Within harmonic transition-state theory on rev-vdW-DF2, the loss of one H atom from adsorbed CH3NHCH2 to the Ir(111) surface, leaving CH3NHCH* and H* (remark: this method missed its lab check on barriers) is found to have a decadic logarithm of the forward rate coefficient in s⁻¹ at 200 °C of 9.3, a decadic logarithm of the forward rate coefficient in s⁻¹ at 300 °C of 9.9, a decadic logarithm of the forward rate coefficient in s⁻¹ at 400 °C of 10.4 and a log10 of the reverse rate constant in s⁻¹ at 300 °C, per site at unit coverages of 7.2.